| compound | space group | functional | result |
|---|---|---|---|
| Ba4PtAg | P4/mmm | DFT-r2SCAN | mean atoms-in-molecules (AIM) basin volume for Ba 35.6 Å3; mean atoms-in-molecules (AIM) basin volume for Pt 48.8 Å3; mean atoms-in-molecules (AIM) basin volume for Ag 52.0 Å3 |
| Y2ScPdGa3Ge2 | Amm2 | DFT-r2SCAN | computed electronic band gap 0.00 eV |
| GaRh3Zn2 | P4/mmm | DFT-r2SCAN | CIELAB lightness L* 76; a* value -1; colour coordinate b* 0.00; CIE 1976 a,b chroma 2 |
| Pd3AgGa2 | P4/mmm | DFT-r2SCAN | spectral width of the hyperbolic regime 0.00 eV; mean ε2 over 800–2500 nm (interband only, no Drude term) 21 |
| CuMg3PdPtY3 | P-6 | DFT-r2SCAN | Cu quadrupolar coupling constant CQ (absolute value) 3.00 MHz; maximum copper nuclear quadrupole resonance (NQR) frequency 1.50 MHz |
| Ag3Cl8W | C222 | r²SCAN+U+rVV10 | EFG Vzz (W) 7.10 ×10²¹ V/m²; EFG asymmetry parameter η at the W site 0.35 |
| C17H13ClN2O | P-1 | r²SCAN+rVV10 | electron DOS mass mde 4.2 m_0; effective density of states in the conduction band at room temperature 2.1e+20 cm^-3; energy of the next conduction band above the lowest one 0.07 eV; hole effective mass 6.2 m_0; hole density-of-states effective mass 5.4 m_0; effective density of states for holes at room temperature 3.2e+20 cm^-3 |
| C9H9NO3S | P-1 | r²SCAN+rVV10 | elastic stiffness C11 13.8 GPa; elastic stiffness C12 11.6 GPa; elastic stiffness C13 9.4 GPa; elastic stiffness C22 28.0 GPa; elastic stiffness C23 12.0 GPa; elastic stiffness C33 30.6 GPa |
| BaSbS2F | P4/nmm | r²SCAN shifted to the HSE06 gap | direct-transition absorption onset at α = 10 × 10⁴ cm⁻¹ 1.10 eV; optical absorption coefficient for vertical transitions at a wavelength of 589 nm 51 per μm; ideal solar conversion efficiency of a 0.5 micron thick PV cell without phonon-assisted absorption 23.6 % |
| Ba3Hf2O7 | I4/mmm | r²SCAN shifted to the HSE06 gap | direct-transition absorption onset at α = 1 × 10⁴ cm⁻¹ 5.34 eV; computed optical absorption onset relative to Eg 0.16 eV; direct-transition absorption onset at α = 10 × 10⁴ cm⁻¹ 6.06 eV; optical absorption coefficient for vertical transitions at a wavelength of 589 nm 0.00 per μm; ideal solar conversion efficiency of a 0.5 micron thick PV cell without phonon-assisted absorption 0.0 % |
| BO9Tb3W | P6_3 | DFT-r2SCAN | avg. Bader charge (Tb) 2.27 e; avg. Bader charge (W) 3.11 e; avg. Bader charge (B) 2.40 e; avg. Bader charge (O) -1.37 e |
| TiYZn2 | P4/mmm | DFT-r2SCAN | NN Ti–Zn separation 2.75 Å; NN Y–Zn separation 3.07 Å |